## SnGe$_{4}$C (Cm)
LAK results
mean density of states in a window of roughly ±0.4 eV centred on E$_{F}$: 0.093 states/eV per atom

## Nb$_{3}$Si$_{2}$ (P4/mbm), Ca$_{Nb}$ (6-fold site), on 1 of 18 sublattice sites
DFT (LDA) results
mean density of states in a window of roughly ±0.4 eV centred on E$_{F}$: 0.541 states/eV per atom

## Au$_{2}$Ag$_{3}$ (C2/m)
DFT-r2SCAN results
mean density of states in a window of roughly ±0.4 eV centred on E$_{F}$: 0.244 states/eV per atom

## Mo$_{8}$Ru (I4/mmm), neutral Ru$_{Mo}$ (next to 8 Mo), 27-atom supercell
DFT-PBEsol results
mean density of states in a window of roughly ±0.4 eV centred on E$_{F}$: 0.921 states/eV per atom

## Sc$_{2}$C (P$\bar{3}$m1), P$_{C}$, on 1 of 9 sublattice sites
optPBE-vdW results
mean density of states in a window of roughly ±0.4 eV centred on E$_{F}$: 0.871 states/eV per atom

## Ti$_{3}$Nb$_{13}$ (Amm2)
r2SCAN+SOC results
mean density of states in a window of roughly ±0.4 eV centred on E$_{F}$: 1.444 states/eV per atom

## LuFe$_{4}$Al$_{8}$ (I4/mmm), neutral V$_{Al}$ (12-fold site), 26-atom supercell
DFT-HSE06 results
mean density of states in a window of roughly ±0.4 eV centred on E$_{F}$: 0.302 states/eV per atom
spin polarisation near the Fermi level: -19.46 %
total magnetic moment per cell: 18.46 μB
largest atomic spin magnetic moment: 2.596 μB

## Ca2ScPd4Ge3 (P-4m2), Sb substituting for Ge (8-fold site), 6.67% Sb
DFT-HSE06 results
mean density of states in a window of roughly ±0.4 eV centred on E$_{F}$: 0.402 states/eV per atom

## ZrTi$_{2}$TaGe$_{2}$ (P4mm)
DFT-PBEsol results
mean density of states in a window of roughly ±0.4 eV centred on E$_{F}$: 0.690 states/eV per atom
Hill shear modulus: 72.23 GPa
Young's modulus E in the Hill approximation: 188.0 GPa
elastic constant C$_{11}$: 208.9 GPa
elastic constant C$_{12}$: 153.9 GPa
elastic constant C$_{13}$: 96.72 GPa

## Nb
rSCAN results
mean density of states in a window of roughly ±0.4 eV centred on E$_{F}$: 1.398 states/eV per atom

## Pd2P (P31m), neutral P vacancy (site 2 of 2), 27-atom cell
DFT-PBEsol results
mean density of states in a window of roughly ±0.4 eV centred on E$_{F}$: 0.352 states/eV per atom

## Y2Pd4ZnSi3 (P-4m2), Ag substituting for Zn, 1 in 4
DFT-r2SCAN results
mean density of states in a window of roughly ±0.4 eV centred on E$_{F}$: 0.517 states/eV per atom

## ordered LaCr$_{2}$Si$_{0.5}$Ge$_{1.5}$C (I4mm)
DFT-r2SCAN results
mean density of states in a window of roughly ±0.4 eV centred on E$_{F}$: 0.517 states/eV per atom
spin polarisation near the Fermi level: -2.89 %
largest atomic spin magnetic moment: 1.739 μB

## Ni$_{2}$Sn$_{2}$Sb (P$\bar{1}$), Bi$_{Sb}$, on 1 of 6 sublattice sites
DFT-HSE06 results
mean density of states in a window of roughly ±0.4 eV centred on E$_{F}$: 0.335 states/eV per atom

## YNi$_{2}$Zn (Pmma)
HISS results
mean density of states in a window of roughly ±0.4 eV centred on E$_{F}$: 0.465 states/eV per atom

## YScZn$_{6}$ (P4/mmm)
optPBE-vdW results
mean density of states in a window of roughly ±0.4 eV centred on E$_{F}$: 0.308 states/eV per atom

## Cr2TiHf2N5 (R-3m)
DFT-PBEsol results
mean density of states in a window of roughly ±0.4 eV centred on E$_{F}$: 0.421 states/eV per atom
spin polarisation near the Fermi level: 16.69 %
largest atomic spin magnetic moment: 2.163 μB

## NbW$_{2}$S$_{3}$Se$_{3}$ (P3m1), vanadium substituting for niobium, on 1 of 4 sublattice sites
r2SCAN+rVV10 results
mean density of states in a window of roughly ±0.4 eV centred on E$_{F}$: 0.127 states/eV per atom
spin polarisation near the Fermi level: -36.31 %
total magnetic moment per cell: 3.549 μB
largest atomic spin magnetic moment: 1.349 μB

## ordered Rb$_{2}$KAs$_{0.5}$P$_{0.5}$ (C2/m)
DFT-PBEsol results
mean density of states in a window of roughly ±0.4 eV centred on E$_{F}$: 0.754 states/eV per atom
mixing enthalpy with respect to P63/mmc Rb$_{2}$KAs and P63/mmc Rb$_{2}$KP: 0.724 meV/atom

## Ti$_{3}$In$_{2}$Se$_{6}$ (C2/m), Pb$_{Ti}$ (site 2 of 2), on 1 of 9 sublattice sites
DFT (LDA) results
mean density of states in a window of roughly ±0.4 eV centred on E$_{F}$: 0.539 states/eV per atom

## NdPdGe$_{2}$ (Cmcm)
DFT-PBEsol results
remark: doubtful: the run may have ended in a false, metastable or unconverged electronic or spin state
mean density of states in a window of roughly ±0.4 eV centred on E$_{F}$: 2.023 states/eV per atom
spin polarisation near the Fermi level: 78.62 %

## YPd$_{2}$Al (P6$_{3}$/mmc)
rMS-RPBEl results
mean density of states in a window of roughly ±0.4 eV centred on E$_{F}$: 0.544 states/eV per atom

## La$_{2}$AuZn$_{4}$Al$_{3}$ (P$\bar{4}$m2)
HSEsol results
mean density of states in a window of roughly ±0.4 eV centred on E$_{F}$: 0.397 states/eV per atom

## ScCoZn (P31m)
DFT-r2SCAN results
mean density of states in a window of roughly ±0.4 eV centred on E$_{F}$: 0.734 states/eV per atom